Simulation summary

Formula  Space group  Case  Theory  Remark  Result
NaAlCr2O8  C2/m  -  r²SCAN  -  E$_{form}$ -2.1 eV per atom
ordered Si$_{0.5}$Ge$_{0.5}$O$_2$  No. 65  -  HSE06@PBE  -  calculated minimum direct band gap 5.184 eV
SrZrIrAl  No. 216  -  GGA-PBEsol  doubtful  total (electronic + ionic) dielectric constant 50
Mg$_2$As$_2$O$_7$ (magnesium diarsenate)  No. 2  -  MACE-MPA-0 (machine-learned potential)  -  E$_{form}$ -2.0 eV per atom
CIn4Cl6O  R3m  at 1 GPa  r2SCAN+D3(BJ)-ATM  -  calculated minimum direct band gap 2.313 eV
In$_7$NAs$_6$  No. 160  -  MACE-MPA-0 (machine-learned potential)  -  volume 28 Å³ per atom
BaBiSe$_2$F  No. 129  +1% uniaxial deformation along [110]  AM05  -  CBM effective mass 0.15 mₑ
Al$_3$B$_5$N$_5$P$_3$  No. 156  -  rev-vdW-DF2  -  density of electronic states g(E) within roughly 0.4 eV on either side of the Fermi level 0.292 states/eV per atom
NaInBiH  No. 186  -  PET-MAD-S 1.6 (machine-learned potential)  -  wavenumber of the lowest-lying optical phonon at the Brillouin zone centre (negative if imaginary) 27.71 cm⁻¹
NpAsTe  No. 129  -  DFT-LDA  -  magnetic moment 1.2 μB/atom
He (helium)  No. 229  1.5 GPa  MGGAC  -  calculated bandgap 20.5 eV
CaLaAlSn  No. 38  -  DFT-LDA  -  E$_{form}$ -0.6 eV per atom